MgCu2SiS2Te2 (space group C2) | DFT (r2SCAN) | electron effective mass: 0.22 mₑ
CsCaP (space group P4/nmm) | optB88-vdW | electron effective mass: 0.33 mₑ
Pb3ZnSTe2Se (space group Pm) | DFT (LDA) | electron effective mass: 0.18 mₑ
Mg2SiGePSb3 (space group P1) | DFT (r2SCAN) | electron effective mass: 0.39 mₑ
Be2MgCdSe4 (space group I-4) | mBEEF | electron effective mass: 0.24 mₑ
LiKMoSe4 (space group I-4) | r2SCAN+rVV10 | electron effective mass: 2.05 mₑ
LiScNiGe (space group F-43m) | DFT-PBEsol (remark: doubtful) | electron effective mass: 0.83 mₑ
HfSe2I2 (space group C2/m) | DFT (LDA) | electron effective mass: 0.73 mₑ
KSePTe (space group Cc) | DFT-PBEsol (remark: doubtful) | electron effective mass: 1.45 mₑ
CsNaMg2As2 (space group P4mm) | DFT-PBEsol | electron effective mass: 0.13 mₑ
KHI2 (space group C2/c) | rVV10 | electron effective mass: 0.33 mₑ
RbAlSi (space group P-6m2) | rSCAN | electron effective mass: 0.29 mₑ
SnHg2MgTe4 (space group I-4) | DFT (r2SCAN) | electron effective mass: 0.33 mₑ
BaSrOsH6 (space group F-43m) | HISS | electron effective mass: 1.00 mₑ
Na2HPS4 (space group Cm) | DFT (r2SCAN) | electron effective mass: 0.94 mₑ
BiAsTe2S (space group P2/m) | HSE06+D3(BJ) | electron effective mass: 0.09 mₑ
NaCd2GaSe4 (space group I-42m) | r2SCAN+D3(BJ) | electron effective mass: 0.15 mₑ
IrBiP (space group P21/c) | hybrid DFT (HSE06) | electron effective mass: 0.33 mₑ
Rb4AuCl3 (space group Cmmm) | TASK | electron effective mass: 1.03 mₑ
BaSe3 (space group Cmcm) | HSE12s | electron effective mass: 0.34 mₑ
Ge2TiF8 (space group C2/m) | TASK (remark: doubtful) | electron effective mass: 8.35 mₑ
CaTlSbBr3Cl3 (space group P1) | DFT (r2SCAN) | electron effective mass: 1.10 mₑ
CsO4I (space group I41/amd) | DFT-PBEsol | electron effective mass: 0.65 mₑ
Al2B3N4P (space group Imm2) | TASK (remark: doubtful) | electron effective mass: 0.36 mₑ